Simulation summary

β-zinc pyrophosphate | r²SCAN (remark: elastically unstable) | volumetric mass density 4.28 g cm⁻³; vs lab value: Zn2P2O7 (α, C2/c): density = 4.13 g/cm³ (single crystal, X-ray density, X-ray diffraction)
Y₃Ge₆N₁₁ in P4bm | r²SCAN | volumetric mass density 5.29 g cm⁻³
Ag₂BaSiTe₂S₂ in C2 | r²SCAN+rVV10 | volumetric mass density 5.41 g cm⁻³
CrCsP₂Se₇ in C2 | r²SCAN+rVV10 | volumetric mass density 4.23 g cm⁻³
NbRuB3 in Cmcm | r²SCAN | volumetric mass density 7.98 g cm⁻³
BiInSr₄ in Pmmn | r²SCAN | volumetric mass density 4.96 g cm⁻³
ZnPtSi in Pnma | r²SCAN | volumetric mass density 10.1 g cm⁻³
PdFeSr₂O₆ in R3̄ | r²SCAN+U | volumetric mass density 5.97 g cm⁻³